Q: What does r2SCAN-D4//ωB97X-D3(BJ) give for the gas-phase ion-pair formation e⁻ + TiMeCl2 → TiMeCl⁺ + Cl⁻ + e⁻ (remark: not checked against measurements)?
A: The thermochemical threshold at 0 K is 8.61 eV.

Task: estimate the B2GP-PLYP-D3(BJ)//ωB97X-D3(BJ) result for the gas-phase dissociative ionization e⁻ + YMe2 → YMe + CH3⁺ + 2 e⁻ (remark: not checked against measurements).
Answer: thermochemical threshold at 0 K 12.10 eV

Task: estimate the ωB97M-V//ωB97X-D3(BJ) result for gas-phase SnCl3⁺ production via e⁻ + SnCl3(OAc) → SnCl3⁺ + OAc + 2e⁻ (remark: not checked against measurements).
Answer: thermochemical threshold at 0 K 12.35 eV

Q: What does ωB97M-V//ωB97X-D3(BJ) give for the gas-phase ion-pair formation e⁻ + NiFCl → NiCl⁺ + F⁻ + e⁻ (remark: not checked against measurements)?
A: The thermochemical threshold at 0 K is 10.50 eV.

Q: What does ωB97M-V//ωB97X-D3(BJ) give for the gas-phase DEA pathway of RhCl2(NH2) with RhCl2⁻ as the ionic fragment and NH2 as the neutral fragment (remark: not checked against measurements; unsure, as CCSD(T) disagrees; a ground state's spin is unsure)?
A: The thermochemical threshold at 0 K is -1.42 eV.

Q: What does r2SCAN-D4//ωB97X-D3(BJ) give for the gas-phase dissociative ionization e⁻ + Ta(CH2Ph)Cl4 → TaCl4⁺ + CH2Ph + 2 e⁻ (remark: not checked against measurements)?
A: The thermochemical threshold at 0 K is 8.91 eV.

Q: What does ωB97M-V//ωB97X-D3(BJ) give for the BBr2⁺ + BBr2 + 2e⁻ channel in electron ionization of gaseous B2Br4 (parent molecule: diboron tetrabromide) (remark: not checked against measurements)?
A: The thermochemical threshold at 0 K is 11.45 eV.

Q: What does ωB97M-V//ωB97X-D3(BJ) give for the gas-phase ion-pair formation e⁻ + SnMe(OMe)2 → SnMe(OMe)⁻ + OCH3⁺ (rearranged) + e⁻ (remark: not checked against measurements)?
A: The thermochemical threshold at 0 K is 8.28 eV.

Q: What does B2GP-PLYP-D3(BJ)//ωB97X-D3(BJ) give for the gas-phase ion-pair formation e⁻ + W(NtBu)2(NMe2)2 → W(NtBu)(NMe2)2⁺ + NtBu⁻ + e⁻ (remark: not checked against measurements)?
A: The thermochemical threshold at 0 K is 11.06 eV.

Q: What does B2GP-PLYP-D3(BJ)//ωB97X-D3(BJ) give for the gas-phase dissociative electron attachment e⁻ + GeH3(OSiMe3) → GeH3 + OSiMe3⁻ (remark: not checked against measurements)?
A: The thermochemical threshold at 0 K is 1.58 eV.

Task: estimate the ωB97M-V//ωB97X-D3(BJ) result for the gas-phase DEA pathway of ScCl3(PH3) with ScCl3⁻ as the ionic fragment and PH3 as the neutral fragment (remark: not checked against measurements).
Answer: thermochemical threshold at 0 K -1.06 eV

Q: What does PBE0-D3(BJ)//ωB97X-D3(BJ) give for the gas-phase dissociative ionization e⁻ + FeO(OH) → Fe(OH)⁺ + O + 2 e⁻ (remark: not checked against measurements; a ground state's spin is unsure)?
A: The thermochemical threshold at 0 K is 11.98 eV.

Task: estimate the r2SCAN-D4//ωB97X-D3(BJ) result for the gas-phase dissociative ionization e⁻ + MgEt(OH) → Mg(OH) + C2H5⁺ + 2 e⁻ (remark: not checked against measurements).
Answer: thermochemical threshold at 0 K 10.38 eV

Q: What does r2SCAN-D4//ωB97X-D3(BJ) give for the gas-phase dissociative electron attachment e⁻ + SiPh(OMe)3 → SiPh(OMe)2⁻ + OCH3 (remark: not checked against measurements)?
A: The thermochemical threshold at 0 K is 3.60 eV.

Q: What does ωB97M-V//ωB97X-D3(BJ) give for the gas-phase DI channel e⁻ + TaF2Cl2 → 2e⁻ + TaFCl2⁺ + F (remark: not checked against measurements)?
A: The thermochemical threshold at 0 K is 13.64 eV.

Q: What does CCSD(T)//ωB97X-D3(BJ) give for ion-pair production in the gas phase (e + GaH2(AsH3) → GaH(AsH3)⁺ + H⁻ + e) (remark: not checked against measurements)?
A: The thermochemical threshold at 0 K is 8.57 eV.